DFT results

compound  space group  system  method  calculated occupied-unoccupied gap [eV]
NiRuSi<sub>2</sub>Ta<sub>2</sub>  R3m  neutral vacancy on the silicon sublattice (4-fold site), periodic cell with 24 atoms  MS1  0.000
BiFSrZn  P4/nmm  tellurium substituting for bismuth, 1 out of 8  SG4  0.000
Al<sub>4</sub>NP<sub>3</sub>  R3m  silicon substituting for phosphorus (site 3 of 3), 1 out of 12  hybrid DFT (HSE06)  0.000
SrLaAgSSe2  Cmcm  As substituting for Se, 1 in 12  B3PW91  0.000